DFT results

Compound	Case	Theory	Remark	A_iso(61Ni) of the atom with the highest spin population, q = -2 [MHz]
Ni on Si's site near the interface of pseudomorphic Si0.75Ge0.25 on Si(001)	1.9 Å into the Si from interface 1, at a site bonded to 4 Si	DFT-HSE06	one site in one model; this method missed its lab check	21.2